{"compound": "monoclinic FeCo2Se4", "space_group": "C2/m", "method": "PBE", "formation energy [eV atom⁻¹]": -0.27}
{"compound": "(10-10) trigonal NiCdSn2 surface", "space_group": "P-3m1", "system": "d_slab = 14.6 Å", "method": "PBEsol", "surface formation energy [J m⁻²]": 0.86}
{"compound": "tetragonal tungsten digermanide", "space_group": "I4/mmm", "method": "rVV10", "remark": "doubtful: it includes the strain energy of another functional's geometry", "formation energy [eV atom⁻¹]": 0.24}
{"compound": "orthorhombic Sc5In2N7", "space_group": "Immm", "system": "substitutional Sn impurity at the In site (Sn_In), sublattice concentration 1/4", "method": "PET-OMat-S (machine-learned potential)", "energy of substitution [eV]": 0.48}
{"compound": "bütschliite K2CaC2O6", "system": "neutral K vacancy (V_K), 33 atoms per supercell, pure elements as reference", "method": "PBE+D4", "remark": "doubtful: it includes the strain energy of another functional's geometry", "E_form [eV]": 3.89}
{"compound": "Sr2MnO4", "system": "(001) slab, thickness ≈ 12 Å, Ca substituted for the outermost Sr", "method": "PBE", "remark": "doubtful", "vacuum work function [eV]": 4.18}
{"compound": "monoclinic Ta2NbAl9", "space_group": "C2/m", "method": "LDA", "cell parameter a [Å]": 13.68, "unit-cell parameter b [Å]": 5.369, "c lattice constant [Å]": 5.013, "D_calc [g/cm^3]": 6.328, "average nearest-neighbor distance ⟨dNN⟩ [Å]": 2.682, "β (conventional cell) [°]": 95.87}
{"compound": "rhombohedral BiSbSTe2", "space_group": "R3m", "method": "LDA", "remark": "doubtful: it includes the strain energy of another functional's geometry", "formation energy [eV atom⁻¹]": -0.21}
{"compound": "orthorhombic ordered Zr0.5Ti0.5O2", "space_group": "Pmc21", "system": "substitutional Cl impurity at the O site (Cl_O) (next to 1 Ti and 2 Zr), sublattice concentration 1/16", "method": "PBEsol", "cell parameter a [Å]": 3.800, "unit-cell parameter b [Å]": 9.551, "c lattice constant [Å]": 6.003, "⟨dNN⟩ (dopant site, 3-fold coordination) [Å]": 2.712, "relative change in mean atomic volume [%]": -1.360}
{"compound": "Zr2InC MAX phase", "system": "neutral In vacancy (V_In), simulation box of 32 atoms", "method": "PBEsol", "mean outward displacement of first-shell atoms from the defect site [Å]": -0.003, "maximum change in position of a host atom [Å]": 0.027}
{"compound": "C15 SrPt2", "system": "neutral H interstitial (H_i), supercell size: 24 atoms, chemical potential limit: Pt-rich", "method": "TPSS", "remark": "doubtful: it includes the strain energy of another functional's geometry", "E_form [eV]": 0.44}
{"compound": "YPtSb", "space_group": "F-43m", "system": "(110) surface, 11.5 Å film", "method": "PBEsol", "average nearest-neighbor distance ⟨dNN⟩ [Å]": 2.753, "film thickness t from the outermost nuclear positions [Å]": 9.487, "separation of the closest pair of atoms [Å]": 2.659}